Task: estimate the LDA on r²SCAN+rVV10 geometries result for a shorted capacitor of wurtzite AlN (0001) between Cr(111) electrodes (8 cation planes thick, bcc Cr strained to fit the film, abrupt single-domain model) (remark: not checked against measurements; an electrode reconstructed).
Answer: out-of-plane E-field in the film (negative if depolarizing) 2.1 MV/cm

Q: What does r²SCAN on HSE06 geometries give for a vanadium-for-hafnium substitution in monoclinic HfO2 (P21/c, No. 14) (charge -1, spin 1, about C1 symmetry, nucleus: O with 3 Hf at 2.12 to 2.22 Å and 1 V at 2.15 Å, 2.15 Å from the atom with the most spin)?
A: The ¹⁷O quadrupolar coupling constant C_Q is -1.09 MHz and the spin density integrated over the atom's Voronoi cell is 0.012 electrons.

Q: What does PBE0-D3(BJ)/SMD//B3LYP-D4 give for Si–N bond cleavage in water of the SiRN model cluster Si(SiH3)3–NHSiH3 by H3PO4 (3 additional explicit water molecules, 1 M etchant, direct pathway without adduct formation) (remark: this method missed its lab check)?
A: The free energy of the pre-reaction complex with respect to the isolated reactants at 25 °C is 19.6 kJ mol⁻¹ and the product-complex free energy at 25 °C, referenced to the free reactants is -27.6 kJ mol⁻¹.

Q: What does r²SCAN+rVV10 give for the etch step *RuO + *F → RuOF(g) (the Ru is an adatom, and takes F from the terrace) on Ru(10-10) bearing 1.1 terrace F per nm² (0.92 nm² surface cell) (remark: not checked against measurements; its electronic state is in doubt; r2SCAN+rVV10's magnetism here may be an artefact)?
A: The activation energy is 0.34 eV.

Task: estimate the PBEsol on HSE06 geometries result for Co_Si in β-SiC (3C polytype, charge 0, spin 1/2, about Cs symmetry, nucleus: Si with 4 C at 1.88 to 1.90 Å, 3.08 Å from the atom with the most spin, mean of 2 alike, the higher in isotropic coupling's size of 2 such) (remark: another electronic state than HSE06's; the isotropic part lacks core polarization).
Answer: ²⁹Si Fermi contact term -3.84 MHz and b(²⁹Si) (A∥ = a + 2b) 0.10 MHz

Q: What does r2SCAN give for an O atom (bonded to 4 Zn; 3.88 Å from the defect) at two interstitial H from a split H2 (charge 0; as one H on metal and a hydroxyl; the metals nearest to either H are Zn at 1.6 Å, Zn at 2.4 Å, Zn at 2.5 Å, In at 2.6 Å and In at 2.7 Å) in amorphous In-Zn oxide (In:Zn = 1:5) (remark: not checked against measurements; a learned potential made the glass; includes a lasting rearrangement of the glass; with the core hole its sign may differ)?
A: The initial-state chemical shift of the O 1s binding energy from its mean in the defect-free film is 0.05 eV and the O 1s BE shift (initial state only, same atom, defective minus pristine) is 0.23 eV.

Q: What does PBEsol give for a single Au atom adsorbed on monolayer 1T-HfS2 (remark: the same calculation in r2SCAN+rVV10 missed its lab check on metal adatoms)?
A: The adatom adsorption energy, E_ads = E(slab+atom) − E(slab) − E(atom) is -1.790 eV.

Task: estimate the RPBE result for an adsorbed zinc cluster of 4 atoms on clean NiAl(110) (unreacted with the surface) (remark: the same calculation in r2SCAN+rVV10 missed its lab check; a larger cell may hold a lower, longer shape).
Answer: energy of the non-flat (heaped or upright) geometry referenced to the flat-lying geometry 0.28 eV

Q: What does HSE06 give for Au_Zn in O1 Zn1 (total magnetic moment 0 μB for q = +1 and 1 μB for q = 0) (remark: a lower electronic state was found; one vibration describes it poorly; such values missed their lab check)?
A: The S (q = +1, from the q = 0 geometry) is 26, the ħΩ (charge +1, +1/0 configuration coordinate) is 38 meV, the S (q = 0, from the q = +1 geometry) is 46 and the ħΩ (charge 0, +1/0 configuration coordinate) is 41 meV.

Q: What does HSE06 give for Si on La's site next to a vacancy of O in hexagonal La2O3 (P-3m1) (charge +2, spin 1/2, on the O site with 6 La at a mean 2.73 Å, about Cs symmetry, nucleus: O with 4 La at 2.35 to 2.45 Å, 2.35 Å from the atom with the most spin)?
A: The ¹⁷O A-tensor eigenvalue of smallest magnitude is -5.53 MHz, the intermediate-magnitude principal value of the ¹⁷O hyperfine tensor is -5.60 MHz, the ¹⁷O A-tensor eigenvalue of largest magnitude is -8.36 MHz and the core spin-polarisation contribution to A_iso(¹⁷O) is 0.56 MHz.

Task: estimate the HISS result for V_O near the a-La2O3/a-SiO2 interface (z = 0.3 Å into a-SiO2 (z = 0 at interface 1), bonding neighbors: 2 La, 1 Si, E_F = 0 at the a-La2O3 VBM, O2 molecules as chemical potential reference) (remark: one site in one model; not checked against measurements).
Answer: formation energy (q = +1) 3.45 eV and formation energy (q = 0) 6.15 eV

Q: What does binary-encounter-Bethe (BEB) theory on G0W0 levels//ωB97X-D3(BJ) give for gaseous FeF2(CO)2 (name: dicarbonyldifluoroiron) (remark: not checked against measurements)?
A: The 70 eV total electron ionisation (EI) cross-section is 11.0 Å², the 100 eV total electron ionisation (EI) cross-section is 11.7 Å², the 200 eV total electron ionisation (EI) cross-section is 10.7 Å², the 500 eV total electron ionisation (EI) cross-section is 7.09 Å² and the 1000 eV total electron ionisation (EI) cross-section is 4.54 Å².

Task: estimate the r²SCAN+rVV10 result for a single H adatom on bare monoclinic ZrO2(-111) (remark: this method missed its lab check on barriers; it may desorb before it hops; may depend on the cell and k-mesh).
Answer: E_d (hopping, easiest direction) 1.764 eV

Task: estimate the PBEsol result for randomly placed Ar atoms on Al sites in Al2 Cu1 (I4/mcm, No. 140) (Al-site fraction 9%, overall site fraction 6.2/100) (remark: the lattice partly rebuilt itself on relaxing; a cell changed shape, which a film might not allow; not fully relaxed).
Answer: d_min(Ar–Ar) 2.68 Å, shortest Ar–Cu distance 2.55 Å, shortest Ar–Al distance 2.45 Å, d_min(Cu–Cu) 2.33 Å, shortest Cu–Al distance 2.31 Å and d_min(Al–Al) 2.49 Å

Q: What does harmonic transition-state theory on r²SCAN+rVV10//rev-vdW-DF2 give for the reaction MoO(OH)Cl2* → MoO2Cl2* + H* on Si-terminated Mo5Si3(110) (remark: the same calculation in rev-vdW-DF2 missed its lab check on barriers; a bond is so stretched that an adsorbate may be little more than its pieces)?
A: The 200 °C forward rate constant, log10(k/s⁻¹) is -1.3, the 300 °C forward rate constant, log10(k/s⁻¹) is 1.3 and the 400 °C forward rate constant, log10(k/s⁻¹) is 3.0.

Q: What does r²SCAN-D4//ωB97X-D3(BJ) give for the gas-phase ligand exchange MoH(O)2Br + AlH3 → MoH2(O)2 + AlH2Br (remark: not checked against measurements)?
A: The H(TS) − ΣH(isolated starting reactants) at 298 K for step 1 of 2 on the singlet path is -97.9 kJ mol⁻¹.

Q: What does optB88-vdW on rev-vdW-DF2 geometries give for an ordered monolayer of the amine C18H39N (R-NH2 → RNH2*, R = octadecyl) on bare (1-102) surface of α-Al2O3 (packing density 2.74 molecules/nm², 2 per supercell) (remark: not checked against measurements)?
A: The reaction energy per molecule relative to the uncoated surface and gas-phase molecules (negative = favorable) is -3.77 eV.

Task: estimate the ωB97M-V/C-PCM//B3LYP-D4 result for Ti–O bond cleavage by F⁻ in the titanium silicate cluster model TiF3-OSi(OH)3 in aqueous solution (explicit solvation by 3 further H2O, 1 mol dm⁻³ etchant, mechanism in which the metal first coordinates the new ligand) (remark: this method missed its lab check; the vibrations don't confirm a saddle; includes the metal's uptake of water; the metal may hold too few waters; forms with a further bridge, which can be much lower, were left out).
Answer: Gibbs energy of the Ti–O cleavage transition state (TS2) at 25 °C measured from the reactants at infinite separation -57.3 kJ mol⁻¹

Task: estimate the optB88-vdW//rev-vdW-DF2 result for an adlayer of Me-amd on Al/Cu-terminated η2-CuAl(001) (axes b < c < a) (1.23 nm² cell, Me-amd: N,N'-dimethylacetamidinate) (remark: not checked against measurements).
Answer: adsorbate formation energy, averaged over all adsorbates at 0.8/nm², with respect to CH4(g), NH3(g) and H2(g) 1.89 eV, adsorbate formation energy, averaged over all adsorbates at 1.6/nm², with respect to CH4(g), NH3(g) and H2(g) 1.94 eV, adsorbate formation energy, averaged over all adsorbates at 2.4/nm², with respect to CH4(g), NH3(g) and H2(g) 1.99 eV, adsorbate formation energy, averaged over all adsorbates at 3.2/nm², with respect to CH4(g), NH3(g) and H2(g) 2.21 eV and adsorbate formation energy, averaged over all adsorbates at 4.1/nm², with respect to CH4(g), NH3(g) and H2(g) 2.77 eV

Q: What does HSE06 give for the Sn_Ga–Cd_Ga complex in Ga1 N1 (lowest-energy configuration for each charge state) (remark: not checked against measurements)?
A: The (+1/0) level relative to the valence band maximum is 0.11 eV, the pressure coefficient of the energy separation from the VBM up to the (+1/0) level is -5 meV/GPa and the d[E_C − ε(+1/0)]/dP is 43 meV/GPa.

Task: estimate the PBEsol on HSE06 geometries result for the H_i–B_Ga complex in As1 Ga1 (charge 0, spin 1/2, about C3v symmetry, nucleus: Ga with 4 As at 2.43 to 2.45 Å, 2.43 Å from the atom with the most spin, mean of 3 alike).
Answer: spin density integrated over the atom's Voronoi cell 0.012 electrons

Task: estimate the HSE06 result for Tc on Al's site in wurtzite AlN (P63mc) (charge +1, spin 1/2, about Cs symmetry, nucleus: Tc with 4 N at 1.90 to 2.07 Å, part of the defect and with the most spin) (remark: transition-metal guests' couplings missed their lab check; the orbital term is left out, and may be large).
Answer: ⁹⁹Tc principal hyperfine coupling constant of smallest magnitude -57.5 MHz, intermediate-magnitude principal value of the ⁹⁹Tc hyperfine tensor -315 MHz, principal value of A(⁹⁹Tc) largest in magnitude -481 MHz and core-polarization correction to a_iso(⁹⁹Tc) -73.9 MHz

Task: estimate the LAK with a full core hole on r²SCAN geometries result for an O atom (neighbours Ga at 1.84 Å (which has 4 O), Zn at 2.02 Å (4 O), In at 2.18 Å (5 O), Zn at 2.20 Å (5 O)) in amorphous InGaZnO4 quenched at 3 K/ps (pristine structure from quench run 5, 1 eV line broadening, absolute energy scale set by the measured peak of ZnO) (remark: such values missed their lab check; a learned potential made the glass).
Answer: oxygen K-edge XAS onset (0.25 Mb cross-section threshold) 531.90 eV, O K-edge XAS centroid (528–548 eV) 538.36 eV, location of the 1st of 2 maxima in the O K-edge absorption cross-section 535.7 eV and position of the 2nd of 2 oxygen K-edge absorption peaks 540.2 eV

Q: What does r²SCAN-D4//ωB97X-D3(BJ) give for an intermediate of the gas-phase addition CrO2Cl2 + NH3 → Cr(NH2O)(OH)Cl2 (singlet, whose only reacting bonds are the old H-N and the new N-O) (remark: not checked against measurements; spin-contaminated)?
A: The enthalpy at 298 K with respect to the infinitely separated reactants is 109.1 kJ mol⁻¹.

Q: What does TASK give for a V_O–2H complex near the Al2O3/GaN(0001) interface (depth 4.8 Å in a-Al2O3 from interface 1 with the Ga face (0001) of GaN) (remark: one site in one model; the passivant doesn't stay bonded at the defect; a nearby site is lower; a lower state of another sort isn't counted; the same calculation in HSE06 missed its lab check)?
A: The energy of the +4/+2 transition level relative to the valence-band edge of GaN is 0.29 eV.

Q: What does ωB97M-V/SMD//B3LYP-D4 with 12 explicit outer waters and a learned potential's vibrations give for the aqueous conversion of [Ba(C4H4O6)(OH)(H2O)5]⁻ (dodecahedral, singlet, ligand bound by 2 carboxyl O, protonated at alcohol O ×2) to [Ba(C4H4O6)(OH)(H2O)6]⁻ (capped square antiprismatic, singlet, ligand bound by 2 carboxyl O, protonated at alcohol O ×2) (balanced by liquid water; ligand, in any protonation state: L-tartrate) (remark: not checked against measurements; unsure by about 10 kJ/mol)?
A: The standard Gibbs free energy change at 25 °C is 24.0 kJ mol⁻¹.

Q: What does HSE06 give for the N_O–Hf_Y complex in bixbyite Y2O3 (charge -1, spin 1/2, on the Y site with 6 O at a mean 2.28 Å, about C1 symmetry, nucleus: O with 4 Y at 2.21 to 2.28 Å, 4.15 Å from the atom with the most spin)?
A: The ¹⁷O A-tensor eigenvalue of smallest magnitude is -11.5 MHz, the intermediate-magnitude principal value of the ¹⁷O hyperfine tensor is -11.9 MHz, the ¹⁷O A-tensor eigenvalue of largest magnitude is -21.6 MHz and the core spin-polarisation contribution to A_iso(¹⁷O) is 2.04 MHz.

Q: What does r2SCAN give for an N vacancy near the interface of Al2SiO5 on GaN(0001) (1.5 Å into the GaN from interface 1, the Ga face, (0001), of GaN against Al2SiO5, at a site bonded to 4 Ga) (remark: one site in one model; shallow levels aren't counted; the defect moves or rebonds away from this site; includes a wider rearrangement of the stack)?
A: The stable charge state q at E_F = E_V (GaN) is 3 e and the stable defect charge state at E_F = E_C of GaN is 1 e.

Q: What does transition-state theory on PBEsol give for an individual ruthenium adatom on a two-monolayer pseudomorphic rhodium film on Cu(111) (remark: not checked against measurements; a lower site may have been missed; the adatom is metastable, as it's lower once it enters or rearranges the surface; the adatom is partly embedded, or the surface buckles under it; probably depends on the cell's size; functionals disagree on its spin; the added element's arrangement is assumed; the prefactor is assumed, and may be tenfold off)?
A: The jump rate per path in the next-easiest direction after the easiest at 25 °C is 2.4e+07 s⁻¹, the jump rate per path in the next-easiest direction after the easiest at 100 °C is 3.7e+08 s⁻¹, the jump rate per path in the next-easiest direction after the easiest at 250 °C is 9e+09 s⁻¹ and the jump rate per path in the next-easiest direction after the easiest at 400 °C is 5.6e+10 s⁻¹.

Q: What does ωB97X-D3(BJ) give for gas-phase ligand exchange between RuOF4 and AlH(CH3)2 to form RuH(O)F3 and Al(CH3)2F?
A: The activation entropy ΔS‡ at 298 K and 1 bar for the singlet pathway from isolated reactants is -171.0 J/(mol K) and the ZPE contribution to ΔH‡ relative to the separated reactants on the singlet surface is 4.5 kJ mol⁻¹.

Q: What does r2SCAN give for Pt_i in zincblende GeSi (F-43m, No. 216) (ordered model, charge q = 0) (remark: rough, as an atom is too loosely held to be harmonic)?
A: The on-site force constant of Pt along the softest direction is 1.7 eV/Å², the middle eigenvalue of the on-site force-constant matrix of Pt is 9.9 eV/Å² and the on-site spring constant k_max of platinum in the direction of greatest stiffness is 9.9 eV/Å².

Q: What does optB88-vdW//rev-vdW-DF2 give for *CHCCCHCO → *CHCCCHC + *O over Ir(100) (remark: the same calculation in rev-vdW-DF2 missed its lab check)?
A: The E_TS − E_IS, with the adsorbed reactant as initial state is 0.99 eV.